Simulation summary

beta-trisilicon tetranitride, pair made of a nitrogen vacancy and hafnium replacing silicon, on the N site with 3 Si neighbours at a mean 1.73 Å, net spin 1 μB at charge 0 and 0 μB at charge -1 by HISS (remark: such values missed their lab check) -> relaxation energy in charge state 0, from the equilibrium geometry of charge state -1 0.81 eV, S (q = 0, from the q = -1 geometry) 16, energy of the effective phonon mode at charge 0, 1D configuration coordinate for the 0/-1 transition 43 meV, relaxation energy in charge state -1, from the equilibrium geometry of charge state 0 0.83 eV, S (q = -1, from the q = 0 geometry) 16, energy of the effective phonon mode at charge -1, 1D configuration coordinate for the 0/-1 transition 44 meV
m-zirconium(IV) oxide, interstitial nitrogen atom, net spin 0 μB at charge +5 and 1 μB at charge +4, in a metastable form at charge +5 by hybrid DFT (HSE06) (remark: a lower electronic state was found; one charge is never the lowest (negative U); an unsure charge correction; such values missed their lab check) -> relaxation energy in charge state +5, from the equilibrium geometry of charge state +4 1.62 eV, S (q = +5, from the q = +4 geometry) 32, energy of the effective phonon mode at charge +5, 1D configuration coordinate for the +5/+4 transition 47 meV, relaxation energy in charge state +4, from the equilibrium geometry of charge state +5 1.56 eV, S (q = +4, from the q = +5 geometry) 30, energy of the effective phonon mode at charge +4, 1D configuration coordinate for the +5/+4 transition 48 meV